Calculated properties

reaction RuCp2(g) + 8/3 HCHO(g) → Ru(s) + 5 C2H2(g) + 8/3 CO(g) + 8/3 H2(g) by ωB97M(2) with measured sublimation enthalpies (remark: the same calculation in ωB97M-V missed its lab check) => enthalpy of reaction at 298 K 10.21 eV
reaction Co(iPr-amd)2(g) + 4 SiH2Cl2(g) → CoSi2(s) + 2 SiHCl3(g) + 4 CH3CCH(g) + 2 CH3CN(g) + 8 H2(g) + N2(g) + 2 HCl(g), iPr-amd: N,N'-diisopropylacetamidinate by ωB97M-V with measured sublimation enthalpies and rev-vdW-DF2's formation energy of the solid (remark: this method missed its lab check) => enthalpy of reaction at 298 K 10.88 eV
the reaction MoCp2Cl2(g) + 2 SiH(CH3)3(g) → Mo(s) + 2 SiCl(CH3)3(g) + 2 CpH(g) by ωB97M-V with measured sublimation enthalpies (remark: this method missed its lab check) => enthalpy of reaction at 298 K -1.68 eV
reaction Mo(C₆H₆)₂(g) + 2 SiH₃CH₃(g) → MoSi₂(s) + 7 C₂H₂(g) + 5 H₂(g), per Mo(C₆H₆)₂ consumed by ωB97M-V with measured sublimation enthalpies and rev-vdW-DF2's formation energy of the solid (remark: this method missed its lab check) => enthalpy of reaction at 298 K 12.90 eV
WCl₅(g) + 9/2 SiH₄(g) → WSi₂(s) + 5/2 SiCl₂(g) + 9 H₂(g) by CCSD(T) with measured sublimation enthalpies and rev-vdW-DF2's formation energy of the solid => enthalpy of reaction at 298 K -1.73 eV
reaction of one RhF₆, one Al(CH₃)₃ and 3 H₂, all in the gas phase, to give one solid RhAl plus 3 gaseous CH₃ and 6 gaseous HF by CCSD(T) with measured sublimation enthalpies and rev-vdW-DF2's formation energy of the solid => enthalpy of reaction at 298 K -7.79 eV
reaction WBr5(g) + 5/2 chd(g) → W(s) + 5/2 C6H6(g) + 5 HBr(g), chd: 1,3-cyclohexadiene by ωB97M(2) with measured sublimation enthalpies (remark: the same calculation in ωB97M-V missed its lab check) => enthalpy of reaction at 298 K 0.03 eV